First-principles data

Calculations on Sc4AlN4 in I4/mmm with DFT-r2SCAN yield a magnetic moment of 0.0 μB per atom.